Simulation summary

When Ca$_{2}$PdIrIn (space group Pmmm) is calculated with PET-OMat-S (machine-learned potential), the E − E(Pmmn order, 0% unlike pairs) is -2.195 meV/atom.